| formula | space group | case | theory | remark | substitutional energy [eV] |
|---|---|---|---|---|---|
| ZrNbV2Ge2 | No. 99 | hafnium incorporated on the niobium sublattice, substitution level 1/4 | mBEEF | doubtful: it includes the strain energy of another functional's geometry | -0.42 |
| Cs2PdH2 | No. 58 | gold incorporated on the palladium sublattice, substitution level 1/6 | HSE06 | doubtful: it includes the strain energy of another functional's geometry | 1.03 |